crystal  space group  case  experiment  method  remark  surface energy σ [J/m2]
(001) B1 NSc surface  -  13.4 Å film  -  DFT-PBE  doubtful: it includes the strain energy of another functional's geometry  1.14
(100) GeSiZr2 surface  Pmn21  5.7 Å film  -  DFT (LDA)  doubtful: it includes the strain energy of another functional's geometry  1.99
(100) anti-rutile NTi2 surface  -  4.9 Å film  -  DFT-PBE  doubtful: it includes the strain energy of another functional's geometry  2.61
(10-10) CTa surface  P63mc  11.8 Å film  CTa (phase not stated): mean surface energy = 1.29 J/m² (1373 K)  PET-OMat-S (machine-learned potential)  -  1.81
ZrO2  Pca21  (100) surface, 5.3 Å film  ZrO2 (amorphous): mean surface energy = 0.7 J/m² (surface enthalpy, derived from calorimetric data)  DFT-PBEsol  -  1.28
CoNi2Si6  I4/mmm  (100) surface, 3.8 Å film  -  DFT (r2SCAN)  doubtful: it includes the strain energy of another functional's geometry  1.61
(100) D023 Al3Ti surface  I4/mmm  7.8 Å film  -  MEAM (force field)  -  1.51
(100) Cu3Ti-type Cu3Sn surface  -  6.4 Å film  -  DFT (LDA)  doubtful: it includes the strain energy of another functional's geometry  1.54
(11-20) NNbTa surface  P3m1  4.6 Å film  -  rev-vdW-DF2  doubtful: it includes the strain energy of another functional's geometry  2.98
(110) ILi surface  Fm-3m  10.5 Å film  -  RPBE  doubtful: it includes the strain energy of another functional's geometry  0.12
(001) orthorhombic CMo2 surface  -  5.2 Å film  -  PET-OMAD-S (machine-learned potential)  -  3.17
(11-20) Pb2SeTe surface  R-3m  4.5 Å film  -  DFT (LDA)  -  0.33